The initial uptake of HfI4 after the inhibitor (dimethylamino)trimethylsilane (100 Pa; a layer with a one-molecule gap in each cell wherever it stays) on bare Cu(111) versus amorphous HfO2 with 6.7 OH per nm² (precursor at 10 Pa) was studied in transition-state theory on r²SCAN+rVV10 (no better than guessing on published processes) (remark: this method missed its lab check on sticking probabilities; first steps on ideal surfaces, not a film's selectivity; one patch of a glass that a learned potential made; this approach missed its lab check on selectivity; uptake on Cu(111) may be too high; uptake on HfO2 is rough), where its log10(R_Cu(111)/R_HfO₂) for uptake at 150 °C equals 0.7 and its log10(R_Cu(111)/R_HfO₂) for uptake at 250 °C equals 1.6.